Simulation summary

[PBE0-D3(BJ)//ωB97X-D3(BJ)] the gas-phase insertion MoOCl4 + SiF2 → MoO(SiClF2)Cl3 (remark: the same calculation in ωB97M-V missed its lab check on transition metals' reaction enthalpies): molar reaction enthalpy Δ_rH at T = 298 K = -204.5 kJ/mol
[PBE0-D3(BJ)//ωB97X-D3(BJ)] gaseous Rh(NMe2)2, name: bis(dimethylamido)rhodium (remark: not checked against measurements; a ground state's spin is unsure): adiabatic ionization energy = 6.60 eV, adiabatic EA = 0.95 eV, vertical detachment energy (VDE) of the anion = 0.99 eV
[DFT (r2SCAN)] m-HfO2 (space group P21/c) with substitutional La at 12.5% and Ge at 6.25% of cation sites plus charge-compensating vacancies at 3.12% of O sites, stress-free, one quasi-random Hf26La4Ge2O62 cell (remark: not checked against measurements; the monoclinic phase is strongly distorted): calculated bandgap (counting any defect levels) = 4.0 eV
[r2SCAN-D4//ωB97X-D3(BJ)] protolytic elimination of HF from AlF3 + N2H4 to form Al(NH2NH)F2 in the gas phase: molar reaction enthalpy Δ_rH at T = 298 K = 62.7 kJ/mol
[DFT (r2SCAN)] α-Al2O3 in R-3c, Ru incorporated on the Al sublattice, net spin 0 μB at charge -1 and 1 μB at charge -2 (remark: one charge is never the lowest (negative U); such energies were too low in their lab check): vertical optical ionization energy, electron to the conduction band, initial charge state -2 = 1.80 eV, vertical optical emission energy, defect to valence band, charge -2 before capture = 5.35 eV
[harmonic transition-state theory on optB88-vdW//rev-vdW-DF2] NH3(a) + Cl(a) → NH2(a) + HCl(a) reaction on the Si-terminated (10-11) slab of hexagonal MoSi2 (remark: the same calculation in rev-vdW-DF2 missed its lab check on barriers; the barrier may be too low, as DFT didn't follow the whole path): log10 of the forward rate coefficient in s⁻¹ per surface site at 200 °C, for unit coverages of the reactants = -0.1, log10 of the forward rate coefficient in s⁻¹ per surface site at 300 °C, for unit coverages of the reactants = 2.2, log10 of the forward rate coefficient in s⁻¹ per surface site at 400 °C, for unit coverages of the reactants = 3.9, log10 of the reverse rate coefficient in s⁻¹ per surface site at 300 °C, for unit coverages of the reacting species = 6.3
[rev-vdW-DF2] surface reaction MoO2F_ads → MoO2_ads + F_ads on single-crystal Mo(111) (remark: this method puts whole depositions too far uphill): energy change of the surface reaction, each species adsorbed on its own = 0.22 eV
[PBE0-D3(BJ)//ωB97X-D3(BJ)] gaseous Te(OH)(OEt), name: ethoxo(hydroxo)tellurium (remark: not checked against measurements): IE_v = 8.26 eV, adiabatic ionization energy = 7.93 eV, adiabatic EA = 1.15 eV, vertical detachment energy (VDE) of the anion = 2.59 eV
[r2SCAN+rVV10 on rescaled r2SCAN geometries] Ru in P63/mmc, C–vacancy complex (remark: not checked against measurements): log₁₀(N_vac/N_host) for a trapped C fraction of 0.5 at T = 100 °C = -14.6, log₁₀(N_vac/N_host) for a trapped C fraction of 0.5 at T = 400 °C = -8.5, log₁₀(N_vac/N_host) for a trapped C fraction of 0.5 at T = 800 °C = -5.7
[rev-vdW-DF2//r2SCAN+rVV10] clean TiN(100), reaction MoO2Cl2 → MoO2Cl* + Cl* at a full inhibitor layer of 1,2,4-triazole (bound by triazole → C2H2N3* + ½ H2; 5.6 per nm²), 1.78 nm² cell (remark: not checked against measurements): transition-state level, with the zero of energy at the separated reactants = 1.08 eV, inhibitor-induced shift in transition-state energy (inhibited minus uninhibited surface, each at its best site) = 4.33 eV, adsorbed-product state energy with respect to the isolated reactants = -0.26 eV
[RPBE//rev-vdW-DF2] reaction IrCp(CO)2(g) + 5/8 N2H4(g) → Ir(s) + 3/4 CpH(g) + 5/4 HCN(g) + 2 CO(g) + 7/8 H2(g) (remark: this method missed its lab check, putting depositions too far uphill): electronic energy change of the reaction, ΔE = 2.36 eV, free energy change of the reaction at 200 °C, 1 bar of each gas = -0.30 eV, free energy change of the reaction at 300 °C, 1 bar of each gas = -0.77 eV, free energy change of the reaction at 400 °C, 1 bar of each gas = -1.24 eV
[LAK + Boltzmann transport with a constant mean free path] LaIrGe3 in I4mm, r2SCAN structure (remark: not checked against measurements): [ρ(B) − ρ(0)]/ρ(0) (orbital, B ⊥ J, mean of three axes, Bλ = 100 T nm) = 0.72 %, [ρ(B) − ρ(0)]/ρ(0) (orbital, B ⊥ J, mean of three axes, Bλ = 1000 T nm) = 28 %, relative resistivity change from orbital motion in a longitudinal magnetic field, averaged over three axes at Bℓ = 100 T nm = 0.34 %, relative resistivity change from orbital motion in a longitudinal magnetic field, averaged over three axes at Bℓ = 1000 T nm = 11 %
[rev-vdW-DF2] N_Si defect in the topmost plane of the Si-terminated (011) surface of PtSi, axes b < a < c, N relaxes off the site: vertical offset of N above the highest atoms of the clean substrate = 0.49 Å, N displacement from the ideal lattice site = 2.17 Å, nearest-neighbor N–Si distance = 1.70 Å, nearest-neighbor N–Pt distance = 2.12 Å, net Bader charge of N = -1.26 e, maximum host-atom displacement = 0.29 Å
[DFT (r2SCAN)] BiPd2O4 in P-1, r2SCAN structure, axes a < b < c (remark: it has a gap, or nearly one, in some functional, so may be no metal): v_F (Fermi-surface average) = 1.68 ×10⁵ m/s
[hybrid DFT (HSE06)] GaP, Ga interstitial, in its lowest form at each charge (remark: not checked against measurements): ΔE^f (q = +1, E_F = E_v, hydrostatic, ΔV/V_0 = -1.5%) = 160 meV, ΔE^f (q = +1, E_F = E_v, hydrostatic, ΔV/V_0 = +1.5%) = -155 meV, ΔE_form (-2% biaxial strain, (001) plane, q = +1, E_F at VBM) = 323 meV, ΔE_form (+2% biaxial strain, (001) plane, q = +1, E_F at VBM) = -98 meV, ΔE_f (q = +1, E_F = E_VBM) at -1% strain under uniaxial stress along [110] = 117 meV, ΔE_f (q = +1, E_F = E_VBM) at +1% strain under uniaxial stress along [110] = -26 meV
[HSE06 on r2SCAN geometries] non-crystalline In–Ga–Zn oxide with [In]:[Ga]:[Zn] = 2:1:2, O atom (bonded to 1 Ga and 3 Zn; 3.23 Å from the defect) at an O vacancy holding one H (charge +1; as H on metal; the missing O was bonded to 1 In, 1 Ga and 1 Zn; nearest metals Ga at 1.8 Å, Zn at 1.9 Å, In at 2.2 Å, In at 3.5 Å and Ga at 3.5 Å) (remark: such values missed their lab check; a learned potential made the glass): C_Q(¹⁷O) = 1.01 MHz
[scalar-relativistic r2SCAN] isolated neutral Mn–Mo diatomic system, lowest electronic state found, positive if the Mo end is positive: dipole moment μ at an interatomic distance of 2 Å = 1.26 D, dipole moment μ at an interatomic distance of 2.2 Å = 0.85 D
[harmonic transition-state theory on RPBE//rev-vdW-DF2] CH2CO* dissociation into CH2* and CO* on Co(0001): log10 of the reverse rate coefficient in s⁻¹ per surface site at 300 °C, for unit coverages of the reacting species = 5.5, reactive sticking coefficient at 300 °C (log10) = -1.5
[PBEsol (partly with r2SCAN force constants) + T-matrix and Boltzmann transport] MgO, As incorporated on the O sublattice, charge -1, no free-carrier scattering (remark: the same calculation in r2SCAN missed its lab check on dopants that give free carriers; the defect's scattering is probably a little low): defect concentration for a 10% reduction in lattice thermal conductivity at 300 K = 1.4e+19 per cm³, defect concentration for a 50% reduction in lattice thermal conductivity at 300 K = 2.3e+20 per cm³
[r2SCAN+SOC + Boltzmann transport with a constant mean free path] W3Ni2N in P4132, r2SCAN structure (remark: not checked against measurements): [ρ(B) − ρ(0)]/ρ(0) (orbital, B ⊥ J, mean of three axes, Bλ = 100 T nm) = 2.7 %, [ρ(B) − ρ(0)]/ρ(0) (orbital, B ⊥ J, mean of three axes, Bλ = 1000 T nm) = 62 %, relative resistivity change from orbital motion in a longitudinal magnetic field, averaged over three axes at Bℓ = 100 T nm = 1.4 %, relative resistivity change from orbital motion in a longitudinal magnetic field, averaged over three axes at Bℓ = 1000 T nm = 16 %
[rev-vdW-DF2] lone ruthenium adatom on suspended monolayer 1H-TaS2 with one oxygen dopant replacing an S atom of the upper face, where it lands from below (remark: the same calculation in r2SCAN+rVV10 missed its lab check): height above the mid-plane of the sheet = -1.75 Å
[PBE0-D3(BJ)] gas-phase reaction GeF4 + H2O → GeF3(OH) + HF (remark: not checked against measurements): ΔH(298 K) of reaction = 10.6 kJ/mol, reaction entropy at a temperature of 298 K and a pressure of 1 bar = 20 J/(mol K)
[PBEsol ΔSCF on HSE06 geometries] HfO2/SiO2 on Si(110), Si atom (bonded to 4 O at 1.61 to 1.63 Å; 2.4 Å into the amorphous SiO2 from the Si/SiO2 interface at the channel's lower face) in a stack (remark: atoms' shifts narrowly missed their lab check; one small model of the interface; the frozen core made Si's shifts 12% too large in test molecules; includes this model's interface dipole): ΔBE(Si 2p) vs. the mean in the Si interior = 2.96 eV, initial-state ΔBE(Si 2p) vs. mean line in the Si interior = 1.07 eV, total minus initial-state Si 2p core-level shift (both relative to the mean line inside the Si) = 1.89 eV
[rev-vdW-DF2] CH* on Si/Ti-terminated Ti5Si3(0001), 1.44 nm² cell (remark: not checked against measurements): adsorbate formation energy averaged over the layer, 2.1 nm⁻², with chemical potentials set by CH4(g) and H2(g) = 0.30 eV
[r2SCAN+rVV10] NH2- and NH-covered beta-phase Si3N4(0001) (6.0 and 6.0 per nm², respectively), C atom (in C5HF6O2, which has no bond to the surface; bonded to O and 2 C; one of 2 alike) of reacted hexafluoroacetylacetone (enol) (split into C5HF6O2 (with no bond to the surface) and H (on N)), coverage 0.67 per nm² (remark: other products may be lower): bond distance R(C–O) = 1.24 Å, lower end of the C–C bond-length range = 1.41 Å, max. C-C bond distance = 1.55 Å, vertical position with respect to the top non-H surface atom prior to adsorption = 2.8 Å
[r2SCAN-D4//PBE0-D3(BJ)] gas-phase reaction SiCl3CH3 → SiCl2CH3 + Cl (remark: not checked against measurements): enthalpy change for the reaction at 298 K = 455.7 kJ/mol
[harmonic transition-state theory on rev-vdW-DF2] surface reaction SiF2(CH3)2_ads → SiF(CH3)2_ads + F_ads on single-crystal W(110) (remark: this method missed its lab check on barriers; DFT didn't follow the whole path): log₁₀ of the forward rate constant k_f (s⁻¹) at 200 °C = 8.6, log₁₀ of the forward rate constant k_f (s⁻¹) at 300 °C = 9.2, log₁₀ of the forward rate constant k_f (s⁻¹) at 400 °C = 9.6, log10 of the reverse rate coefficient in s⁻¹ per surface site at 300 °C, for unit coverages of the reacting species = 5.5, reactive sticking coefficient at 300 °C (log10) = -3.4
[r2SCAN on HSE06 geometries] Si, Au on a lattice site next to N on a lattice site, charge +1, spin 1/2, about C1 symmetry, nucleus: Si with 4 Si at 2.35 to 2.39 Å, 5.97 Å from the atom with the most spin (remark: the isotropic part lacks core polarization): ²⁹Si Fermi contact term = -14.0 MHz, A_dip(²⁹Si) (A∥ = A_iso + 2A_dip) = -3.16 MHz
[rev-vdW-DF2//r2SCAN+rVV10] (100) face of β-ZrF4, ligand transfer F* + SiCl4 → Cl* + SiFCl3, which hands Cl to a top Zr atom (originally bonded to 6 F), 1.54 nm² cell (remark: not checked against measurements): pre-reaction adsorption energy, negative for a bound state = -0.35 eV, reaction energy from the separated reactants to the adsorbed products, before desorption = -0.40 eV, ΔE (separated reactants → separated products, most stable surface structure found) = -0.21 eV
[r2SCAN+rVV10] 4H-SiC(0001), with one H on each top Si atom, after adsorbing 4.1 HCl per nm², 0.98 nm² cell (remark: a rebuilt layer, which a real surface needn't reach; from a provisional projection; on the hexagonally stacked one of this polytype's two terraces): mean Si–C back-bond ICOHP on the unmodified surface (bonds that stay intact, surface Si later lifted and bonded to 2 added Cl) = -7.03 eV, mean ICOHP of unbroken Si–C backbonds after surface modification (lifted surface Si bound to 2 added Cl) = -7.03 eV
[DFT-PBEsol] rock-salt AlN with 6.25% Zr substitution and 2.08% compensating cation vacancies (both per cation site), stress-free, one quasi-random Al44Zr3N48 cell (remark: the same calculation in r2SCAN+rVV10 missed its lab check): energy difference from the wurtzite phase, E − E_wurtzite = 157.3 meV per formula unit
[scalar-relativistic r2SCAN] isolated neutral As–Sb diatomic system, lowest electronic state found: energy of the highest occupied orbital at an internuclear distance of 0.7 Å = -2.35 eV, energy of the highest occupied orbital at an internuclear distance of 0.8 Å = -2.42 eV, energy of the highest occupied orbital at an internuclear distance of 0.9 Å = -2.74 eV, energy of the highest occupied orbital at an internuclear distance of 1 Å = -3.17 eV, energy of the highest occupied orbital at an internuclear distance of 1.1 Å = -3.60 eV, energy of the highest occupied orbital at an internuclear distance of 1.2 Å = -4.03 eV